Relaxed structures from a DFT study of Ta at the Σ13 (320)[001] symmetric tilt grain boundary in fcc Cu

They can include metastable forms and reference structures, such as a clean host or a free molecule. Learned potentials proposed many of the starting structures, and made any amorphous part.

A periodic cell (Cu149Ta), relaxed in r2SCAN with the first 24 atoms held:
150
Lattice="5.3635 6.4461 0 -5.3635 6.4461 0 0 0 25.2424" pbc="T T T"
Cu -1.787 2.502 0
Cu 1.788 2.502 0
Cu -3.575 6.273 0
Cu 0 6.273 0
Cu 3.576 6.273 0
Cu 0 8.948 0
Cu -1.787 4.928 1.133
Cu 1.788 4.928 1.133
Cu 0 11.374 1.133
Cu 0 1.008 1.271
Cu -1.787 7.453 1.271
Cu 1.788 7.454 1.271
Cu 0 3.432 1.736
Cu -1.787 9.878 1.736
Cu 1.788 9.878 1.736
Cu 0 3.432 23.506
Cu -1.787 9.878 23.506
Cu 1.788 9.878 23.506
Cu 0 1.008 23.971
Cu -1.787 7.453 23.971
Cu 1.788 7.454 23.971
Cu -1.787 4.928 24.109
Cu 1.788 4.928 24.109
Cu 0 11.374 24.109
Cu -3.576 5.968 2.447
Cu 0 5.967 2.445
Cu 3.577 5.968 2.446
Cu -3.576 8.47 2.715
Cu 0 8.47 2.718
Cu 3.576 8.47 2.717
Cu -1.787 4.457 3.438
Cu 1.789 4.458 3.439
Cu 0 10.903 3.438
Cu 0.001 0.547 3.812
Cu -1.789 6.992 3.813
Cu 1.788 6.992 3.809
Cu 0.004 2.999 4.282
Cu -1.791 9.445 4.282
Cu 1.788 9.45 4.277
Cu -3.575 5.494 4.879
Cu 0 5.494 4.876
Cu 3.577 5.494 4.876
Cu -3.576 7.99 5.265
Cu 0.001 7.993 5.261
Cu 3.575 7.993 5.261
Cu -1.78 4.01 5.85
Cu -0.006 10.456 5.85
Cu 1.788 4.015 5.855
Cu -0.004 0.061 6.307
Cu -1.783 6.508 6.307
Cu 1.787 6.511 6.302
Cu 0.005 2.55 6.765
Cu -1.793 8.996 6.764
Cu 1.788 9.005 6.755
Cu -3.575 5.022 7.337
Cu 0.009 5.023 7.348
Cu 3.568 5.024 7.347
Cu -3.575 7.515 7.747
Cu -0.002 7.53 7.742
Cu 3.576 7.531 7.742
Cu -1.779 3.573 8.312
Cu 1.789 3.554 8.332
Cu -0.008 10.021 8.311
Cu -1.78 6.029 8.794
Cu 1.789 6.046 8.781
Cu -0.007 12.477 8.794
Cu 0.001 2.106 9.2
Cu -1.788 8.551 9.199
Cu 1.788 8.56 9.203
Cu -3.575 4.554 9.853
Cu 0.054 4.568 9.866
Cu 3.523 4.569 9.865
Cu -3.576 7.049 10.19
Cu 0.039 7.049 10.207
Cu 3.538 7.051 10.206
Cu -1.73 3.186 10.802
Cu -0.059 9.633 10.8
Cu 1.789 3.064 10.9
Cu -1.779 5.581 11.308
Cu -0.01 12.027 11.308
Cu 1.79 5.507 11.362
Cu -0.063 1.615 11.532
Cu -1.724 8.06 11.531
Ta 1.785 8.211 11.775
Cu 1.786 10.715 12.441
Cu -0.055 3.932 12.602
Cu -3.574 6.832 12.639
Cu -1.731 10.377 12.604
Cu -0.022 6.53 12.691
Cu 3.599 6.536 12.691
Cu -0.09 1.522 13.819
Cu -1.693 7.964 13.818
Cu -2.068 2.901 13.942
Cu 1.788 5.134 13.878
Cu -1.873 5.399 13.899
Cu 0.086 11.848 13.9
Cu 0.282 9.349 13.96
Cu 1.788 7.455 14.062
Cu 1.792 2.835 14.398
Cu -3.574 6.856 15.089
Cu -0.112 6.727 15.171
Cu 3.69 6.731 15.17
Cu -0.121 4.21 15.256
Cu -1.666 10.66 15.259
Cu -3.573 4.306 15.382
Cu 0.011 1.873 16.134
Cu -1.794 8.321 16.133
Cu 1.789 8.352 16.153
Cu 1.789 5.799 16.395
Cu -1.85 5.782 16.489
Cu 0.065 12.229 16.489
Cu -1.786 3.344 16.924
Cu 1.789 3.383 16.888
Cu 0.001 9.792 16.924
Cu -0.004 7.325 17.547
Cu 3.582 7.325 17.547
Cu -3.574 7.335 17.557
Cu -3.574 4.816 17.931
Cu -0.001 4.838 17.855
Cu 3.579 4.839 17.855
Cu 0.005 2.4 18.513
Cu -1.79 8.846 18.512
Cu 1.789 8.835 18.531
Cu 1.789 6.346 18.934
Cu -1.787 6.356 18.961
Cu 0.002 12.802 18.961
Cu -1.776 3.878 19.402
Cu 1.789 3.884 19.377
Cu -0.01 10.325 19.402
Cu -3.574 7.879 20.011
Cu -0.001 7.875 20.004
Cu 3.579 7.876 20.004
Cu -3.575 5.384 20.376
Cu 0.004 5.383 20.357
Cu 3.572 5.384 20.357
Cu 0.006 2.916 20.974
Cu -1.792 9.362 20.974
Cu 1.788 9.364 20.979
Cu -0.002 0.47 21.441
Cu -1.785 6.917 21.441
Cu 1.788 6.917 21.428
Cu -1.783 4.396 21.811
Cu 1.788 4.397 21.805
Cu -0.004 10.843 21.811
Cu -3.575 8.431 22.54
Cu 0 8.431 22.535
Cu 3.577 8.431 22.534
Cu -3.575 5.935 22.795
Cu 0.004 5.935 22.79
Cu 3.573 5.935 22.79

A slab (Cu149Ta), relaxed in r2SCAN with the first 24 atoms held:
150
Lattice="5.3635 6.4461 0 -5.3635 6.4461 0 0 0 37.28" pbc="T T F"
Cu 0.001 3.443 16.398
Cu -1.787 9.889 16.398
Cu 1.788 9.889 16.398
Cu 0.001 1.024 16.873
Cu -1.787 7.47 16.873
Cu 1.788 7.47 16.873
Cu -1.787 4.942 17.011
Cu 1.788 4.942 17.011
Cu 0.001 11.388 17.011
Cu -1.787 2.52 18.138
Cu 1.788 2.519 18.138
Cu -3.575 6.287 18.144
Cu 0.001 6.287 18.144
Cu 3.576 6.287 18.144
Cu 0.001 8.966 18.138
Cu -1.787 4.937 19.281
Cu 1.788 4.937 19.281
Cu 0.001 11.383 19.281
Cu 0.001 1.023 19.424
Cu -1.787 7.469 19.424
Cu 1.788 7.469 19.424
Cu 0.001 3.444 19.907
Cu -1.787 9.89 19.907
Cu 1.788 9.89 19.907
Cu 0.002 1.498 6.509
Cu -1.785 7.944 6.51
Cu 1.79 7.944 6.509
Cu -1.785 5.476 6.939
Cu 1.79 5.476 6.939
Cu 0.002 11.922 6.939
Cu -1.785 2.988 7.359
Cu 1.79 2.987 7.359
Cu 0.002 9.434 7.36
Cu -3.574 6.946 7.828
Cu 0.003 6.946 7.83
Cu 3.578 6.945 7.828
Cu -3.573 4.458 8.282
Cu 0.002 4.458 8.283
Cu 3.578 4.457 8.282
Cu 0.002 2.007 8.865
Cu -1.786 8.453 8.866
Cu 1.79 8.453 8.865
Cu -1.786 5.963 9.347
Cu 1.79 5.963 9.347
Cu 0.002 12.409 9.347
Cu -1.786 3.486 9.824
Cu 1.789 3.486 9.824
Cu 0.002 9.932 9.825
Cu -3.574 7.45 10.346
Cu 0.001 7.45 10.347
Cu 3.577 7.45 10.346
Cu -3.574 4.964 10.797
Cu 0.002 4.965 10.797
Cu 3.578 4.964 10.797
Cu 0.001 2.488 11.332
Cu -1.787 8.934 11.332
Cu 1.79 8.934 11.332
Cu 0.001 0.014 11.824
Cu -1.787 6.46 11.824
Cu 1.79 6.46 11.824
Cu -1.787 3.964 12.284
Cu 1.789 3.964 12.284
Cu 0.001 10.409 12.285
Cu -3.575 7.951 12.849
Cu 3.577 7.951 12.849
Cu 0.001 7.95 12.85
Cu -3.575 5.461 13.26
Cu 0.001 5.461 13.259
Cu 3.577 5.461 13.259
Cu 0.001 2.972 13.833
Cu -1.787 9.418 13.832
Cu 1.79 9.418 13.833
Cu 0.001 0.526 14.32
Cu -1.787 6.973 14.321
Cu 1.79 6.973 14.321
Cu -1.786 4.44 14.703
Cu 1.789 4.44 14.704
Cu 0.002 10.886 14.704
Cu -3.575 8.463 15.411
Cu 0.001 8.464 15.41
Cu 3.577 8.463 15.411
Cu -3.575 5.967 15.692
Cu 0.001 5.968 15.691
Cu 3.577 5.967 15.692
Cu -3.576 5.97 20.596
Cu 0.001 5.968 20.597
Cu 3.577 5.97 20.596
Cu -3.577 8.462 20.881
Cu 0 8.467 20.872
Cu 3.579 8.462 20.881
Cu -1.79 4.443 21.594
Cu 1.791 4.442 21.593
Cu 0.001 10.886 21.595
Cu 0 0.528 21.976
Cu -1.787 6.972 21.975
Cu 1.789 6.971 21.975
Cu 0.001 2.978 22.46
Cu -1.792 9.415 22.459
Cu 1.794 9.415 22.458
Cu -3.577 5.462 23.027
Cu 0.001 5.463 23.034
Cu 3.579 5.462 23.027
Cu -3.578 7.955 23.443
Cu 0.002 7.955 23.425
Cu 3.58 7.955 23.443
Cu -1.784 3.967 24.02
Cu 1.787 3.967 24.019
Cu 0.001 10.399 24.01
Cu 0.001 0.013 24.474
Cu -1.799 6.463 24.468
Cu 1.801 6.463 24.468
Cu 0.001 2.49 24.963
Cu -1.79 8.937 24.958
Cu 1.792 8.937 24.958
Cu -3.594 4.955 25.483
Cu 0.001 4.986 25.493
Cu 3.597 4.955 25.482
Cu -3.581 7.46 25.948
Cu 0.001 7.455 25.921
Cu 3.583 7.459 25.949
Cu -1.776 3.492 26.483
Cu 1.778 3.493 26.483
Cu 0.001 9.916 26.506
Cu -1.826 5.955 26.96
Cu 1.829 5.955 26.96
Cu 0.001 12.412 26.961
Cu 0.001 1.996 27.448
Cu -1.814 8.483 27.441
Cu 1.817 8.484 27.442
Cu 0.001 4.441 27.958
Cu -3.581 4.5 27.978
Cu 3.583 4.499 27.977
Cu -3.567 7.009 28.447
Cu 3.57 7.01 28.447
Ta 0.001 6.964 28.523
Cu -1.805 3.017 29.032
Cu 1.809 3.018 29.033
Cu 0.002 9.477 29.048
Cu 0.001 11.971 29.459
Cu -1.847 5.474 29.575
Cu 1.851 5.474 29.574
Cu 0.002 1.591 29.939
Cu -1.83 8.014 30.038
Cu 1.833 8.015 30.038
Cu 0.002 4.059 30.364
Cu -1.734 10.477 30.426
Cu 1.738 10.477 30.426
Cu -3.65 6.518 30.826
Cu 3.653 6.518 30.826
Cu 0.001 6.527 30.954

A slab (Cu149Ta), relaxed in r2SCAN with the first 24 atoms held:
150
Lattice="5.3635 6.4461 0 -5.3635 6.4461 0 0 0 37.28" pbc="T T F"
Cu 0.001 3.443 16.398
Cu -1.787 9.889 16.398
Cu 1.788 9.889 16.398
Cu 0.001 1.024 16.873
Cu -1.787 7.47 16.873
Cu 1.788 7.47 16.873
Cu -1.787 4.942 17.011
Cu 1.788 4.942 17.011
Cu 0.001 11.388 17.011
Cu -1.787 2.52 18.138
Cu 1.788 2.519 18.138
Cu -3.575 6.287 18.144
Cu 0.001 6.287 18.144
Cu 3.576 6.287 18.144
Cu 0.001 8.966 18.138
Cu -1.787 4.937 19.281
Cu 1.788 4.937 19.281
Cu 0.001 11.383 19.281
Cu 0.001 1.023 19.424
Cu -1.787 7.469 19.424
Cu 1.788 7.469 19.424
Cu 0.001 3.444 19.907
Cu -1.787 9.89 19.907
Cu 1.788 9.89 19.907
Cu -1.729 8.062 6.44
Cu 1.73 8.06 6.439
Cu 0.001 1.449 6.507
Cu 0.001 11.907 6.746
Cu -1.683 5.539 6.87
Cu 1.684 5.539 6.87
Cu -1.73 3.016 7.293
Cu 1.732 3.017 7.294
Cu 0.002 9.519 7.393
Cu -3.479 6.992 7.729
Cu 3.48 6.991 7.728
Cu 0.001 7.037 7.828
Cu -3.489 4.477 8.161
Cu 3.492 4.476 8.16
Cu 0.001 4.526 8.288
Cu 0 2.082 8.842
Cu -1.798 8.492 8.842
Cu 1.801 8.493 8.842
Ta 0 12.41 9.19
Cu -1.785 5.989 9.327
Cu 1.788 5.988 9.326
Cu -1.784 3.51 9.803
Cu 1.785 3.511 9.803
Cu 0.001 9.906 9.832
Cu 0.001 7.442 10.341
Cu -3.55 7.48 10.333
Cu 3.55 7.479 10.333
Cu -3.548 4.954 10.789
Cu 0.001 4.964 10.796
Cu 3.55 4.954 10.789
Cu 0.001 2.48 11.32
Cu -1.78 8.943 11.339
Cu 1.781 8.943 11.339
Cu 0.001 0.01 11.819
Cu -1.786 6.461 11.823
Cu 1.787 6.461 11.823
Cu -1.771 3.955 12.288
Cu 1.773 3.954 12.288
Cu 0.001 10.425 12.286
Cu 0.001 7.949 12.843
Cu -3.575 7.952 12.846
Cu 3.577 7.953 12.847
Cu -3.567 5.462 13.261
Cu 0.001 5.458 13.258
Cu 3.569 5.462 13.261
Cu 0.001 2.964 13.842
Cu -1.785 9.419 13.831
Cu 1.787 9.419 13.831
Cu 0.001 0.526 14.325
Cu -1.786 6.975 14.32
Cu 1.787 6.975 14.32
Cu -1.787 4.44 14.702
Cu 1.79 4.441 14.703
Cu 0 10.887 14.699
Cu -3.572 8.461 15.408
Cu 0 8.466 15.407
Cu 3.572 8.461 15.408
Cu -3.576 5.966 15.69
Cu 0 5.968 15.69
Cu 3.577 5.966 15.69
Cu -3.575 5.969 20.594
Cu 0 5.968 20.596
Cu 3.576 5.968 20.594
Cu -3.575 8.463 20.883
Cu 0 8.464 20.885
Cu 3.576 8.463 20.884
Cu -1.786 4.442 21.593
Cu 1.788 4.442 21.593
Cu 0.001 10.89 21.595
Cu 0.001 0.528 21.974
Cu -1.787 6.974 21.973
Cu 1.789 6.974 21.973
Cu 0.002 2.973 22.46
Cu -1.787 9.42 22.46
Cu 1.789 9.42 22.459
Cu -3.574 5.464 23.026
Cu 0.002 5.464 23.029
Cu 3.577 5.465 23.027
Cu -3.574 7.953 23.445
Cu 0.002 7.953 23.444
Cu 3.578 7.954 23.445
Cu -1.786 3.967 24.017
Cu 1.789 3.967 24.017
Cu 0.001 10.412 24.017
Cu 0.001 0.015 24.47
Cu -1.787 6.463 24.47
Cu 1.789 6.463 24.47
Cu 0.001 2.489 24.96
Cu -1.787 8.935 24.96
Cu 1.789 8.935 24.96
Cu -3.574 4.967 25.486
Cu 0.001 4.968 25.488
Cu 3.577 4.968 25.486
Cu -3.574 7.456 25.947
Cu 0.001 7.456 25.947
Cu 3.577 7.456 25.947
Cu -1.786 3.48 26.483
Cu 1.79 3.48 26.484
Cu 0.001 9.927 26.483
Cu -1.786 5.965 26.954
Cu 1.79 5.965 26.954
Cu 0.002 12.411 26.955
Cu 0.002 2.006 27.443
Cu -1.786 8.453 27.443
Cu 1.79 8.453 27.442
Cu -3.574 4.477 27.951
Cu 0.002 4.477 27.951
Cu 3.578 4.477 27.951
Cu -3.573 6.975 28.417
Cu 0.002 6.974 28.417
Cu 3.578 6.975 28.417
Cu -1.785 2.978 29.001
Cu 1.791 2.978 29.001
Cu 0.003 9.424 29
Cu -1.786 5.463 29.465
Cu 1.791 5.464 29.465
Cu 0.003 11.91 29.466
Cu 0.003 1.511 29.917
Cu -1.786 7.957 29.917
Cu 1.79 7.957 29.917
Cu 0.003 3.993 30.354
Cu -1.785 10.439 30.354
Cu 1.79 10.439 30.354
Cu -3.574 6.472 30.774
Cu 0.002 6.472 30.773
Cu 3.578 6.472 30.774

A slab (Cu149Ta), relaxed in r2SCAN with the first 24 atoms held:
150
Lattice="5.3635 6.4461 0 -5.3635 6.4461 0 0 0 37.28" pbc="T T F"
Cu 0.001 3.443 16.398
Cu -1.787 9.889 16.398
Cu 1.788 9.889 16.398
Cu 0.001 1.024 16.873
Cu -1.787 7.47 16.873
Cu 1.788 7.47 16.873
Cu -1.787 4.942 17.011
Cu 1.788 4.942 17.011
Cu 0.001 11.388 17.011
Cu -1.787 2.52 18.138
Cu 1.788 2.519 18.138
Cu -3.575 6.287 18.144
Cu 0.001 6.287 18.144
Cu 3.576 6.287 18.144
Cu 0.001 8.966 18.138
Cu -1.787 4.937 19.281
Cu 1.788 4.937 19.281
Cu 0.001 11.383 19.281
Cu 0.001 1.023 19.424
Cu -1.787 7.469 19.424
Cu 1.788 7.469 19.424
Cu 0.001 3.444 19.907
Cu -1.787 9.89 19.907
Cu 1.788 9.89 19.907
Cu 0.002 1.5 6.51
Cu -1.786 7.946 6.51
Cu 1.791 7.946 6.51
Cu -1.786 5.477 6.94
Cu 1.79 5.477 6.939
Cu 0.002 11.923 6.94
Cu -1.785 2.989 7.36
Cu 1.79 2.989 7.36
Cu 0.003 9.435 7.36
Cu -3.573 6.947 7.829
Cu 0.002 6.947 7.829
Cu 3.578 6.947 7.829
Cu -3.573 4.459 8.283
Cu 0.002 4.459 8.283
Cu 3.578 4.458 8.283
Cu 0.002 2.008 8.867
Cu -1.786 8.454 8.866
Cu 1.79 8.454 8.866
Cu -1.785 5.963 9.347
Cu 1.79 5.963 9.347
Cu 0.002 12.409 9.347
Cu -1.786 3.487 9.825
Cu 1.789 3.487 9.825
Cu 0.002 9.933 9.825
Cu -3.574 7.451 10.347
Cu 0.002 7.451 10.347
Cu 3.577 7.451 10.347
Cu -3.574 4.964 10.798
Cu 0.002 4.964 10.798
Cu 3.577 4.965 10.798
Cu 0.001 2.488 11.334
Cu -1.786 8.934 11.332
Cu 1.789 8.934 11.333
Cu 0.001 0.014 11.824
Cu -1.787 6.46 11.824
Cu 1.789 6.46 11.824
Cu -1.787 3.964 12.285
Cu 1.789 3.964 12.285
Cu 0.001 10.41 12.285
Cu -3.574 7.952 12.85
Cu 0.001 7.951 12.851
Cu 3.576 7.952 12.85
Cu -3.575 5.461 13.259
Cu 0.001 5.461 13.26
Cu 3.577 5.461 13.259
Cu 0.001 2.973 13.834
Cu -1.786 9.418 13.833
Cu 1.789 9.418 13.833
Cu 0.001 0.528 14.319
Cu -1.786 6.973 14.32
Cu 1.789 6.973 14.32
Cu -1.787 4.441 14.703
Cu 1.79 4.441 14.704
Cu 0.002 10.887 14.704
Cu -3.574 8.464 15.41
Cu 0.001 8.463 15.412
Cu 3.576 8.464 15.411
Cu -3.575 5.969 15.691
Cu 0.001 5.967 15.693
Cu 3.577 5.968 15.692
Cu -3.576 5.967 20.595
Cu 0 5.97 20.598
Cu 3.577 5.967 20.595
Cu -3.575 8.463 20.883
Cu 0.001 8.462 20.882
Cu 3.576 8.463 20.883
Cu -1.785 4.438 21.591
Cu 1.786 4.439 21.591
Cu 0 10.887 21.589
Cu 0.001 0.525 21.978
Cu -1.791 6.973 21.973
Cu 1.792 6.972 21.974
Cu 0.001 2.972 22.459
Cu -1.785 9.417 22.462
Cu 1.786 9.417 22.463
Cu -3.572 5.457 23.023
Cu 0.001 5.465 23.029
Cu 3.574 5.457 23.024
Cu -3.577 7.953 23.443
Cu 0.001 7.95 23.443
Cu 3.58 7.953 23.443
Cu -1.785 3.967 24.013
Cu 1.787 3.967 24.013
Cu 0.001 10.408 24.015
Cu 0.001 0.004 24.465
Cu -1.792 6.462 24.471
Cu 1.794 6.461 24.472
Cu 0.001 2.493 24.959
Cu -1.797 8.935 24.962
Cu 1.799 8.935 24.963
Cu -3.583 4.963 25.485
Cu 0.001 4.976 25.49
Cu 3.584 4.964 25.486
Cu -3.599 7.452 25.941
Cu 0.001 7.467 25.929
Cu 3.601 7.452 25.941
Cu -1.785 3.494 26.481
Cu 1.787 3.494 26.481
Cu 0.001 9.907 26.509
Cu -1.809 5.98 26.948
Cu 1.81 5.981 26.948
Cu 0.001 12.395 26.973
Cu 0.001 2.012 27.442
Cu -1.827 8.447 27.456
Cu 1.829 8.447 27.456
Cu 0.001 4.491 27.941
Cu -3.566 4.498 27.968
Cu 3.568 4.497 27.969
Cu 0 6.934 28.343
Cu -3.613 6.992 28.445
Cu 3.615 6.991 28.445
Cu -1.738 3.054 28.998
Cu 1.741 3.054 28.999
Ta 0.002 9.356 29.16
Cu -1.796 5.561 29.491
Cu 1.798 5.562 29.491
Cu 0.002 11.915 29.52
Cu 0.001 1.582 29.958
Cu -1.989 7.998 30.027
Cu 1.993 7.998 30.027
Cu 0.001 4.144 30.378
Cu -1.9 10.472 30.469
Cu 1.904 10.473 30.468
Cu 0.001 6.77 30.721
Cu -3.667 6.455 30.866
Cu 3.671 6.453 30.866

A slab (Cu149Ta), relaxed in r2SCAN with the first 24 atoms held:
150
Lattice="5.3635 6.4461 0 -5.3635 6.4461 0 0 0 37.28" pbc="T T F"
Cu 0.001 3.443 16.398
Cu -1.787 9.889 16.398
Cu 1.788 9.889 16.398
Cu 0.001 1.024 16.873
Cu -1.787 7.47 16.873
Cu 1.788 7.47 16.873
Cu -1.787 4.942 17.011
Cu 1.788 4.942 17.011
Cu 0.001 11.388 17.011
Cu -1.787 2.52 18.138
Cu 1.788 2.519 18.138
Cu -3.575 6.287 18.144
Cu 0.001 6.287 18.144
Cu 3.576 6.287 18.144
Cu 0.001 8.966 18.138
Cu -1.787 4.937 19.281
Cu 1.788 4.937 19.281
Cu 0.001 11.383 19.281
Cu 0.001 1.023 19.424
Cu -1.787 7.469 19.424
Cu 1.788 7.469 19.424
Cu 0.001 3.444 19.907
Cu -1.787 9.89 19.907
Cu 1.788 9.89 19.907
Cu 0.002 1.497 6.51
Cu -1.785 7.943 6.51
Cu 1.79 7.943 6.509
Cu -1.786 5.475 6.939
Cu 1.79 5.475 6.939
Cu 0.002 11.921 6.939
Cu -1.786 2.987 7.36
Cu 1.79 2.987 7.36
Cu 0.002 9.433 7.359
Cu -3.573 6.944 7.829
Cu 0.002 6.945 7.829
Cu 3.577 6.945 7.829
Cu -3.574 4.456 8.281
Cu 0.002 4.456 8.282
Cu 3.578 4.457 8.282
Cu 0.002 2.006 8.866
Cu -1.786 8.452 8.866
Cu 1.79 8.452 8.865
Cu -1.786 5.962 9.347
Cu 1.79 5.962 9.347
Cu 0.002 12.408 9.347
Cu -1.786 3.485 9.824
Cu 1.789 3.485 9.824
Cu 0.002 9.931 9.824
Cu -3.574 7.449 10.347
Cu 0.002 7.449 10.346
Cu 3.576 7.449 10.347
Cu -3.574 4.963 10.796
Cu 0.001 4.963 10.797
Cu 3.577 4.963 10.797
Cu 0.001 2.487 11.332
Cu -1.786 8.933 11.332
Cu 1.789 8.933 11.332
Cu 0.001 0.013 11.824
Cu -1.787 6.459 11.824
Cu 1.789 6.459 11.824
Cu -1.787 3.963 12.284
Cu 1.789 3.963 12.284
Cu 0.001 10.409 12.284
Cu -3.574 7.951 12.85
Cu 0.001 7.951 12.85
Cu 3.577 7.951 12.85
Cu -3.574 5.461 13.257
Cu 0.001 5.46 13.259
Cu 3.577 5.46 13.259
Cu 0.001 2.972 13.833
Cu -1.786 9.418 13.833
Cu 1.789 9.418 13.833
Cu 0.001 0.527 14.32
Cu -1.787 6.973 14.32
Cu 1.789 6.973 14.32
Cu -1.787 4.44 14.703
Cu 1.789 4.441 14.703
Cu 0.002 10.886 14.704
Cu -3.575 8.463 15.411
Cu 0.001 8.463 15.41
Cu 3.576 8.463 15.411
Cu -3.575 5.968 15.691
Cu 0 5.968 15.691
Cu 3.577 5.968 15.691
Cu -3.575 5.969 20.593
Cu 0 5.971 20.596
Cu 3.576 5.97 20.595
Cu -3.575 8.464 20.88
Cu 0.001 8.464 20.882
Cu 3.577 8.465 20.882
Cu -1.786 4.443 21.593
Cu 1.789 4.442 21.591
Cu -0.001 10.888 21.593
Cu 0.002 0.528 21.975
Cu -1.788 6.974 21.975
Cu 1.789 6.975 21.975
Cu 0.003 2.974 22.46
Cu -1.789 9.42 22.46
Cu 1.789 9.421 22.46
Cu -3.574 5.465 23.021
Cu 0.004 5.463 23.025
Cu 3.574 5.463 23.025
Cu -3.574 7.954 23.443
Cu -0.002 7.954 23.44
Cu 3.58 7.954 23.44
Cu -1.785 3.965 24.013
Cu 1.789 3.966 24.018
Cu 0.001 10.411 24.013
Cu -0.003 0.009 24.47
Cu -1.783 6.455 24.47
Cu 1.789 6.464 24.469
Cu 0.001 2.487 24.961
Cu -1.786 8.933 24.961
Cu 1.789 8.934 24.958
Cu -3.574 4.964 25.481
Cu 0.004 4.967 25.487
Cu 3.574 4.966 25.487
Cu -3.574 7.443 25.931
Cu 0.003 7.453 25.942
Cu 3.576 7.453 25.942
Cu -1.783 3.485 26.476
Cu 1.79 3.472 26.49
Cu -0.002 9.932 26.476
Cu -1.788 5.964 26.962
Cu 1.789 5.959 26.958
Cu 0.003 12.41 26.962
Cu 0.012 2.001 27.434
Cu -1.796 8.447 27.434
Cu 1.79 8.462 27.433
Cu -3.574 4.487 27.983
Cu 0.01 4.477 27.953
Cu 3.57 4.478 27.953
Cu -3.573 6.985 28.413
Cu 0.011 6.976 28.4
Cu 3.568 6.977 28.4
Cu -1.777 2.979 28.987
Cu 1.791 2.965 29.032
Cu -0.007 9.424 28.987
Cu 1.79 5.435 29.465
Cu -1.77 5.485 29.501
Cu -0.013 11.931 29.5
Cu -0.028 1.523 29.92
Cu 1.789 7.926 29.939
Cu -1.755 7.969 29.921
Cu -0.024 3.995 30.375
Cu -1.758 10.442 30.375
Ta 1.789 10.424 30.481
Cu 0.03 6.485 30.783
Cu 3.55 6.485 30.783
Cu -3.574 6.563 30.802
